## Ir(111) surface with a 1/4 ML (2×2) oxygen overlayer in fcc hollow sites, Cl atom (bonded to Ir of the surface) of reacted SiH2Cl2 (split into ClHSi (on Ir and O), OH (with O from the slab, with no bond to the surface) and Cl (on Ir)), coverage 0.98 per nm²
r2SCAN+rVV10 results
remark: other products may be lower
chlorine–iridium bond distance to the surface: 2.34 Å
height above the topmost non-hydrogen atom of the adsorbate-free surface: 1.2 Å